Simulation summary

We ran r2SCAN+SOC on neutral antisite tin on the indium sublattice (SnIn) (site 6 of 6) in monoclinic Ag2In6Sn (Cm) (27-atom supercell) and found that its electronic DOS in a window of about ±0.4 eV centered on the Fermi energy is 0.397 states/eV per atom.

We ran r2SCAN on tetragonal SrRuIrGa2 (I-4m2) (remark: doubtful: the average over energy may be far from the value at the Fermi level itself, and can even change the other way) and found that its electronic DOS in a window of about ±0.4 eV centered on the Fermi energy is 0.726 states/eV per atom.

When tetragonal CoPd2Al3 (P4/mmm) is calculated with r2SCAN+rVV10, the electronic DOS in a window of about ±0.4 eV centered on the Fermi energy is 0.366 states/eV per atom, the spin polarisation in the vicinity of the Fermi level is -0.64 % and the max. atomic spin moment m_s is 0.778 μB.

We ran vdW-DF2 on a neutral In antisite on the Er site in Heusler ErPd2In (32 atoms per supercell) (remark: doubtful) and found that its electronic DOS in a window of about ±0.4 eV centered on the Fermi energy is 1.183 states/eV per atom.

When a cobalt atom occupying a palladium lattice site (CoPd) in rhombohedral CaPd2NiGa4 (R-3m) (site fraction 1/8) is calculated with PBEsol, the electronic DOS in a window of about ±0.4 eV centered on the Fermi energy is 0.435 states/eV per atom.

We ran r2SCAN on Sn substituting for Ge in Ti4GeN2 (Cmcm) (1 in 6) and found that its electronic DOS in a window of about ±0.4 eV centered on the Fermi energy is 0.482 states/eV per atom.

We ran HSE06 on rhombohedral Mg2ScAu4Al (R-3m) and found that its electronic DOS in a window of about ±0.4 eV centered on the Fermi energy is 0.304 states/eV per atom.

When tetragonal Pd2CuIn (P4/mmm) is calculated with mBEEF, the electronic DOS in a window of about ±0.4 eV centered on the Fermi energy is 0.241 states/eV per atom.

We ran HSE06 on a neutral silicon vacancy (VSi) (site 6 of 6) in monoclinic Sn2Si6C7Ge (Cm) (32-atom supercell) (remark: doubtful: the cell, or its vacuum, may be too small for this result) and found that its electronic DOS in a window of about ±0.4 eV centered on the Fermi energy is 0.093 states/eV per atom.

When a neutral Mo-on-Ta antisite (site 3 of 4) in Ta4NbMo2C7 (Cm) (42-atom cell) is calculated with HSE06, the electronic DOS in a window of about ±0.4 eV centered on the Fermi energy is 0.287 states/eV per atom.

When Zr substituting for Ta in Ta3W5 (Im-3m) (1 in 12) is calculated with r2SCAN+SOC, the electronic DOS in a window of about ±0.4 eV centered on the Fermi energy is 0.612 states/eV per atom.

We ran PBEsol on neutral antisite aluminum on the copper sublattice (AlCu) in hexagonal YCu3Al2 (P6/mmm) (54-atom supercell) and found that its electronic DOS in a window of about ±0.4 eV centered on the Fermi energy is 0.438 states/eV per atom.

We ran OFR2 on Ag8Cu8PO11 (C222) and found that its electronic DOS in a window of about ±0.4 eV centered on the Fermi energy is 0.323 states/eV per atom.

We ran WC on orthorhombic TiNbW2N4 (Amm2) and found that its electronic DOS in a window of about ±0.4 eV centered on the Fermi energy is 0.280 states/eV per atom.

We ran r2SCAN+SOC on a neutral Mo vacancy (site 1 of 2) in Nb2Mo3N5 (P-6m2) (40-atom cell) and found that its electronic DOS in a window of about ±0.4 eV centered on the Fermi energy is 0.362 states/eV per atom.

We ran r2SCAN on TaMo2CrN2 (P4mm) and found that its electronic DOS in a window of about ±0.4 eV centered on the Fermi energy is 0.376 states/eV per atom, its spin polarisation in the vicinity of the Fermi level is 17.57 % and its max. atomic spin moment m_s is 2.413 μB.

We ran r2SCAN on hexagonal La5CuBi3 (P63/mcm) and found that its electronic DOS in a window of about ±0.4 eV centered on the Fermi energy is 1.030 states/eV per atom.

When triclinic LiO8 (P-1) is calculated with rVV10 (remark: doubtful: a missing or small moment may come from starting with too little spin, or none), the electronic DOS in a window of about ±0.4 eV centered on the Fermi energy is 0.328 states/eV per atom.

When triclinic LaRhAl11 (P-1) is calculated with vdW-DF-cx, the electronic DOS in a window of about ±0.4 eV centered on the Fermi energy is 0.404 states/eV per atom.

We ran vdW-DF3-opt1 on cubic TaMo15 (Pm-3m) and found that its electronic DOS in a window of about ±0.4 eV centered on the Fermi energy is 0.620 states/eV per atom.

We ran LDA on neutral antisite titanium on the tungsten sublattice (TiW) in hexagonal Zr3TiWSi3 (P-6c2) (32-atom supercell) and found that its electronic DOS in a window of about ±0.4 eV centered on the Fermi energy is 0.602 states/eV per atom.

When monoclinic Al2GaTe3 (C2/m) is calculated with SCAN, the electronic DOS in a window of about ±0.4 eV centered on the Fermi energy is 0.314 states/eV per atom.

When an aluminum atom occupying a tin lattice site (AlSn) (site 4 of 5) in monoclinic Sn5Ge4Si (C2) (site fraction 1/15) is calculated with r2SCAN, the electronic DOS in a window of about ±0.4 eV centered on the Fermi energy is 0.141 states/eV per atom.

We ran HSE06 on monoclinic Ca2PdNiAs4 (Pm) and found that its electronic DOS in a window of about ±0.4 eV centered on the Fermi energy is 0.299 states/eV per atom.